* hexagonal Ta5NbN6(10-10) surface [P-62m, hexagonal], 9.0 Å film: DFT (PBE) electronic DOS in a window of about ±0.2 eV centered on the Fermi energy 0.440 states/eV per atom
* monoclinic InGa2Al3P2N4 [Cm, monoclinic]: PET-MAD-S 1.6 (machine-learned potential) atomic volume 14.4 Å³/atom
* ε-dititanium nitride(100) surface, 9.9 Å film: DFT-LDA electronic DOS in a window of about ±0.2 eV centered on the Fermi energy 1.079 states/eV per atom
* tetragonal ordered Hf0.5Ti0.5C [P4/mmm, tetragonal]: DFT (PBEsol) electronic DOS in a window of about ±0.4 eV centered on the Fermi energy 0.162 states/eV per atom
* trigonal ZrMoTeO8 [P3m1, trigonal], two-dimensional crystal, 2 layers: PET-OMAD-S+D3(BJ) (machine-learned potential) energy of cleavage 0.51 J/m2
* tetragonal Ti2NbN3 [I4/mmm, tetragonal], W_Nb center, 1 in 5: DFT-LDA (remark: doubtful: it includes the strain energy of another functional's geometry) substitution energy E_sub 2.06 eV
* MnP-type PdSi [Pnma], C substituting for Si, 1 in 16: r2SCAN meta-GGA (remark: doubtful: it includes the strain energy of another functional's geometry) substitution energy E_sub 3.39 eV
* Al2PSb [R3m]: DFT (PBEsol) atomic volume 24.6 Å³/atom